[LDA] cubic GaIrMgTi (space group F-43m): average volume per atom = 14.4 A^3/atom
[PET-OMat-S (machine-learned potential)] BaAgSi6 (space group P4/mmm): B_0 = 67 GPa
[PBEsol] orthorhombic PbPd (space group Cmcm): Debye temperature from elastic wave velocities = 176.0 K
[HSE06] tetragonal OPSe (space group I4/mmm): calculated E_g = 0.00 eV